Computed values

scalar-relativistic r²SCAN run on K–Xe pair (neutral atoms, isolated), lowest electronic state found, interaction energy divided by the bare nuclear Coulomb repulsion (remark: not checked against measurements) finished: screening function at an interatomic distance of 3.25 Å = 4.1e-05, screening function at an interatomic distance of 3.5 Å = 2.21e-05, screening function at an interatomic distance of 3.75 Å = 1.26e-05
scalar-relativistic r²SCAN run on S–Ru pair (neutral atoms, isolated), lowest electronic state found, interaction energy divided by the bare nuclear Coulomb repulsion (remark: not checked against measurements) finished: screening function at an interatomic distance of 2 Å = -0.000855
scalar-relativistic r²SCAN run on Sn–Ir pair (neutral atoms, isolated), lowest electronic state found, interaction energy divided by the bare nuclear Coulomb repulsion (remark: not checked against measurements) finished: screening function at an interatomic distance of 0.4 Å = 0.0606, screening function at an interatomic distance of 0.45 Å = 0.0473, screening function at an interatomic distance of 0.5 Å = 0.0377, screening function at an interatomic distance of 0.6 Å = 0.0250, screening function at an interatomic distance of 0.7 Å = 0.0167, screening function at an interatomic distance of 0.8 Å = 0.0113
scalar-relativistic r²SCAN run on Sc–Te pair (neutral atoms, isolated), lowest electronic state found, interaction energy divided by the bare nuclear Coulomb repulsion (remark: not checked against measurements) finished: screening function at an interatomic distance of 0.25 Å = 0.177, screening function at an interatomic distance of 0.3 Å = 0.138, screening function at an interatomic distance of 0.35 Å = 0.108, screening function at an interatomic distance of 0.4 Å = 0.0870, screening function at an interatomic distance of 0.45 Å = 0.0712, screening function at an interatomic distance of 0.5 Å = 0.0591
scalar-relativistic r²SCAN run on Mo–Hf pair (neutral atoms, isolated), lowest electronic state found, interaction energy divided by the bare nuclear Coulomb repulsion (remark: not checked against measurements; lacks spin-orbit coupling, which matters here) finished: screening function at an interatomic distance of 1.1 Å = 0.00316, screening function at an interatomic distance of 1.2 Å = 0.00206, screening function at an interatomic distance of 1.3 Å = 0.00132, screening function at an interatomic distance of 1.4 Å = 0.000817, screening function at an interatomic distance of 1.5 Å = 0.000478, screening function at an interatomic distance of 1.6 Å = 0.000257
scalar-relativistic r²SCAN run on an isolated pair of neutral Mg and Se atoms, lowest electronic state found, the interaction energy over the bare nuclei's repulsion (remark: not checked against measurements) finished: screening function at an interatomic distance of 0.5 Å = 0.0707, screening function at an interatomic distance of 0.6 Å = 0.0496, screening function at an interatomic distance of 0.7 Å = 0.0337, screening function at an interatomic distance of 0.8 Å = 0.0229, screening function at an interatomic distance of 0.9 Å = 0.0160, screening function at an interatomic distance of 1 Å = 0.0115
scalar-relativistic r²SCAN run on Ne–Sn pair (neutral atoms, isolated), lowest electronic state found, interaction energy divided by the bare nuclear Coulomb repulsion (remark: not checked against measurements) finished: screening function at an interatomic distance of 1.1 Å = 0.00847, screening function at an interatomic distance of 1.2 Å = 0.00578, screening function at an interatomic distance of 1.3 Å = 0.00394, screening function at an interatomic distance of 1.4 Å = 0.00270, screening function at an interatomic distance of 1.5 Å = 0.00186, screening function at an interatomic distance of 1.6 Å = 0.00129
scalar-relativistic r²SCAN run on Ti–Zn pair (neutral atoms, isolated), lowest electronic state found, interaction energy divided by the bare nuclear Coulomb repulsion (remark: not checked against measurements; r2SCAN's free Ti atom has a configuration that isn't the lowest in CCSD(T)) finished: screening function at an interatomic distance of 0.9 Å = 0.0126, screening function at an interatomic distance of 1 Å = 0.00897, screening function at an interatomic distance of 1.1 Å = 0.00635, screening function at an interatomic distance of 1.2 Å = 0.00452, screening function at an interatomic distance of 1.3 Å = 0.00326, screening function at an interatomic distance of 1.4 Å = 0.00235
scalar-relativistic r²SCAN run on Ta–Au pair (neutral atoms, isolated), lowest electronic state found, interaction energy divided by the bare nuclear Coulomb repulsion (remark: not checked against measurements) finished: screening function at an interatomic distance of 1 Å = 0.00366
scalar-relativistic r²SCAN run on He–N pair (neutral atoms, isolated), lowest electronic state found, interaction energy divided by the bare nuclear Coulomb repulsion (remark: not checked against measurements) finished: screening function at an interatomic distance of 2 Å = 0.00274, screening function at an interatomic distance of 2.2 Å = 0.00144, screening function at an interatomic distance of 2.4 Å = 0.000747, screening function at an interatomic distance of 2.6 Å = 0.000389
scalar-relativistic r²SCAN run on an isolated pair of neutral As and Sb atoms, lowest electronic state found, the interaction energy over the bare nuclei's repulsion (remark: not checked against measurements) finished: screening function at an interatomic distance of 0.7 Å = 0.0237, screening function at an interatomic distance of 0.8 Å = 0.0165, screening function at an interatomic distance of 0.9 Å = 0.0114, screening function at an interatomic distance of 1 Å = 0.00782, screening function at an interatomic distance of 1.1 Å = 0.00545, screening function at an interatomic distance of 1.2 Å = 0.00384
scalar-relativistic r²SCAN run on Sn–Cs pair (neutral atoms, isolated), lowest electronic state found, interaction energy divided by the bare nuclear Coulomb repulsion (remark: not checked against measurements) finished: screening function at an interatomic distance of 1.4 Å = 0.00243, screening function at an interatomic distance of 1.5 Å = 0.00184, screening function at an interatomic distance of 1.6 Å = 0.00139, screening function at an interatomic distance of 1.8 Å = 0.000780, screening function at an interatomic distance of 2 Å = 0.000421, screening function at an interatomic distance of 2.2 Å = 0.000213